Computed values

Compound, Symmetry, Functional, Result
MgLi₂SiSe₄, Pmn2₁, DFT (r2SCAN), "electrons per atom (filled shells, Si 3p) 2.2; electrons per atom (filled shells, Se 4p) 5.0; band centre from the valence band top (filled shells, Se 4p) -1.73 eV"
NaRb₂Cs₃As₂, P3m1, r²SCAN+rVV10, "electrons per atom (filled shells, Cs 5p) 6.0; band centre from the valence band top (filled shells, Cs 5p) -9.85 eV; electrons per atom (filled shells, Rb 4p) 6.0; band centre from the valence band top (filled shells, Rb 4p) -12.21 eV; electrons per atom (filled shells, As 4s) 1.8; band centre from the valence band top (filled shells, As 4s) -8.46 eV"
ZnFeY₄, C2/c, DFT (r2SCAN), "electrons per atom (filled shells, Y 4d) 2.2; band centre from the Fermi level (filled shells, Y 4d) -1.27 eV; electrons per atom (filled shells, Fe 3d) 6.8; band centre from the Fermi level (filled shells, Fe 3d) -2.18 eV; electrons per atom (filled shells, Zn 3d) 9.9; band centre from the Fermi level (filled shells, Zn 3d) -7.10 eV"
BiP2O6, Cmcm, DFT (r2SCAN), "electrons per atom (filled shells, O 2p) 4.8; band centre from the Fermi level (filled shells, O 2p) -5.26 eV"
In₂ScLiCl₆, Fm3̄m, r²SCAN+rVV10, "electrons per atom (filled shells, Sc 3d) 1.5; electrons per atom (filled shells, In 5s) 2.0; band centre from the valence band top (filled shells, In 5s) -1.65 eV; electrons per atom (filled shells, In 5p) 0.6; electrons per atom (filled shells, Cl 3p) 5.5; band centre from the valence band top (filled shells, Cl 3p) -2.26 eV"
La8P3OSe4, R-3m, r²SCAN+rVV10, "electrons per atom (filled shells, La 5d) 1.9; band centre from the Fermi level (filled shells, La 5d) -2.92 eV; electrons per atom (filled shells, La 4f) 0.2; band centre from the Fermi level (filled shells, La 4f) -2.42 eV; electrons per atom (filled shells, P 3p) 3.7; band centre from the Fermi level (filled shells, P 3p) -2.69 eV"
La4Ni2N, C2/m, DFT (r2SCAN), "electrons per atom (filled shells, La 5d) 2.1; band centre from the Fermi level (filled shells, La 5d) -1.85 eV; electrons per atom (filled shells, La 4f) 0.2; band centre from the Fermi level (filled shells, La 4f) -1.73 eV; electrons per atom (filled shells, Ni 3d) 8.8; band centre from the Fermi level (filled shells, Ni 3d) -1.86 eV"
Ga₈Rh₃Tb₃, Immm, DFT (r2SCAN), "electrons per atom (filled shells, Ga 4p) 2.2; band centre from the Fermi level (filled shells, Ga 4p) -3.28 eV"
GaPd₄MgSc₂, P4/mmm, DFT (r2SCAN), "electrons per atom (filled shells, Ga 4p) 2.5; band centre from the Fermi level (filled shells, Ga 4p) -3.10 eV"
Pt₆PdLi, Fm3̄m, DFT (r2SCAN), "electrons per atom (filled shells, Pd 4d) 9.2; band centre from the Fermi level (filled shells, Pd 4d) -3.16 eV; electrons per atom (filled shells, Pt 5d) 9.0; band centre from the Fermi level (filled shells, Pt 5d) -3.34 eV"
V5W(PO4)6, P1, r²SCAN+U, "electrons per atom (filled shells, O 2p) 5.0; band centre from the valence band top (filled shells, O 2p) -5.35 eV"
C15 Pd₂Eu, -, DFT (r2SCAN), "electrons per atom (filled shells, Eu 5d) 1.6; band centre from the Fermi level (filled shells, Eu 5d) -2.75 eV; electrons per atom (filled shells, Eu 4f) 6.8; band centre from the Fermi level (filled shells, Eu 4f) -0.32 eV; electrons per atom (filled shells, Pd 4d) 9.3; band centre from the Fermi level (filled shells, Pd 4d) -2.84 eV"
Cu₂Br₁₃, P1̄, r²SCAN+rVV10, "electrons per atom (filled shells, Cu 3d) 9.6; band centre from the valence band top (filled shells, Cu 3d) -1.82 eV; electrons per atom (filled shells, Br 4p) 5.1; band centre from the valence band top (filled shells, Br 4p) -2.68 eV"
Hf5Ru4Cu, P4/mmm, DFT (r2SCAN), "electrons per atom (filled shells, Hf 5d) 2.9; band centre from the Fermi level (filled shells, Hf 5d) -2.87 eV; electrons per atom (filled shells, Ru 4d) 7.4; band centre from the Fermi level (filled shells, Ru 4d) -2.82 eV; electrons per atom (filled shells, Cu 3d) 9.6; band centre from the Fermi level (filled shells, Cu 3d) -3.46 eV"
silver chromium diselenide (AgCrSe₂), R3m, DFT (r2SCAN), "electrons per atom (filled shells, Ag 4d) 9.9; band centre from the valence band top (filled shells, Ag 4d) -3.67 eV; electrons per atom (filled shells, Cr 3d) 4.7; band centre from the valence band top (filled shells, Cr 3d) -2.19 eV; electrons per atom (filled shells, Se 4p) 4.7; band centre from the valence band top (filled shells, Se 4p) -3.05 eV"
C₁₂H₁₃BrO₂, C2, r²SCAN+rVV10, "electrons per atom (filled shells, Br 4p) 5.0; band centre from the valence band top (filled shells, Br 4p) -1.95 eV"
Sn₃Pt₂Y₃, P6̄2m, DFT (r2SCAN), "electrons per atom (filled shells, Sn 5p) 2.8; band centre from the Fermi level (filled shells, Sn 5p) -2.78 eV"
Ba₄Sb₂O₉, P6₃/mmc, DFT (r2SCAN), "electrons per atom (filled shells, O 2p) 5.2; band centre from the valence band top (filled shells, O 2p) -1.56 eV"
Sn₂FeTa₆, P6̄2m, DFT (r2SCAN), "electrons per atom (filled shells, Ta 5d) 4.1; band centre from the Fermi level (filled shells, Ta 5d) -2.31 eV; electrons per atom (filled shells, Fe 3d) 6.8; band centre from the Fermi level (filled shells, Fe 3d) -2.32 eV; electrons per atom (filled shells, Sn 5s) 1.2; band centre from the Fermi level (filled shells, Sn 5s) -8.80 eV"
Pd₃NiLa₂As₄, P4̄m2, DFT (r2SCAN), "electrons per atom (filled shells, Pd 4d) 9.2; band centre from the Fermi level (filled shells, Pd 4d) -3.82 eV; electrons per atom (filled shells, As 4s) 1.6; band centre from the Fermi level (filled shells, As 4s) -11.54 eV; electrons per atom (filled shells, As 4p) 3.6; band centre from the Fermi level (filled shells, As 4p) -3.89 eV"
VZnTeO₆, C2/c, DFT (r2SCAN), "electrons per atom (filled shells, Te 5p) 1.2; band centre from the valence band top (filled shells, Te 5p) -6.94 eV; electrons per atom (filled shells, O 2p) 5.0; band centre from the valence band top (filled shells, O 2p) -4.12 eV"
Nb2Ru5B2Sb, P4/mbm, DFT (r2SCAN), "electrons per atom (filled shells, Nb 4d) 3.9; band centre from the Fermi level (filled shells, Nb 4d) -2.95 eV; electrons per atom (filled shells, Ru 4d) 7.3; band centre from the Fermi level (filled shells, Ru 4d) -3.28 eV; electrons per atom (filled shells, B 2p) 2.4; band centre from the Fermi level (filled shells, B 2p) -4.73 eV"
CaPt, P63/mmc, DFT (r2SCAN), "electrons per atom (filled shells, Pt 5d) 9.5; band centre from the Fermi level (filled shells, Pt 5d) -2.86 eV"
C₁₀H₈N₂O₂S, P1̄, r²SCAN+rVV10, "electrons per atom (filled shells, N 2p) 2.8; band centre from the valence band top (filled shells, N 2p) -6.56 eV; electrons per atom (filled shells, S 3p) 2.7; band centre from the valence band top (filled shells, S 3p) -4.95 eV"
Al₆Ga₂Ni, P6̄2m, DFT (r2SCAN), "electrons per atom (filled shells, Ni 3d) 8.9; band centre from the Fermi level (filled shells, Ni 3d) -2.86 eV; electrons per atom (filled shells, Ga 4s) 1.0; band centre from the Fermi level (filled shells, Ga 4s) -6.59 eV; electrons per atom (filled shells, Ga 4p) 2.4; band centre from the Fermi level (filled shells, Ga 4p) -3.64 eV"
TiCuKTeSe₂, Cmcm, r²SCAN+rVV10, "electrons per atom (filled shells, Te 5s) 1.8; band centre from the Fermi level (filled shells, Te 5s) -11.72 eV; electrons per atom (filled shells, Te 5p) 4.6; band centre from the Fermi level (filled shells, Te 5p) -3.22 eV; electrons per atom (filled shells, Se 4p) 4.8; band centre from the Fermi level (filled shells, Se 4p) -3.37 eV"
Ag₅Pt, Cm, DFT (r2SCAN), "electrons per atom (filled shells, Pt 5d) 9.3; band centre from the Fermi level (filled shells, Pt 5d) -2.36 eV; electrons per atom (filled shells, Ag 4d) 9.9; band centre from the Fermi level (filled shells, Ag 4d) -4.67 eV"
SnPt₂Pd₆, C2/m, DFT (r2SCAN), "electrons per atom (filled shells, Sn 5p) 2.5; band centre from the Fermi level (filled shells, Sn 5p) -4.55 eV"
SnInAu, Pnma, DFT (r2SCAN), "electrons per atom (filled shells, Sn 5s) 1.6; band centre from the Fermi level (filled shells, Sn 5s) -7.14 eV; electrons per atom (filled shells, Sn 5p) 2.5; band centre from the Fermi level (filled shells, Sn 5p) -3.58 eV"
Ru3PtAl4, Pmmm, DFT (r2SCAN), "electrons per atom (filled shells, Ru 4d) 7.7; band centre from the Fermi level (filled shells, Ru 4d) -2.07 eV; electrons per atom (filled shells, Pt 5d) 9.0; band centre from the Fermi level (filled shells, Pt 5d) -4.12 eV; electrons per atom (filled shells, Al 3p) 2.0; band centre from the Fermi level (filled shells, Al 3p) -3.99 eV"
In₉Rh₄Y₁₁, Cmmm, DFT (r2SCAN), "electrons per atom (filled shells, Y 4d) 2.0; band centre from the Fermi level (filled shells, Y 4d) -2.04 eV; electrons per atom (filled shells, Rh 4d) 8.4; band centre from the Fermi level (filled shells, Rh 4d) -2.35 eV; electrons per atom (filled shells, In 5s) 1.1; band centre from the Fermi level (filled shells, In 5s) -5.81 eV"
monoclinic lead(II) tellurite, -, DFT (r2SCAN), "electrons per atom (filled shells, Te 5p) 2.0; band centre from the valence band top (filled shells, Te 5p) -3.93 eV; electrons per atom (filled shells, O 2p) 5.0; band centre from the valence band top (filled shells, O 2p) -2.37 eV"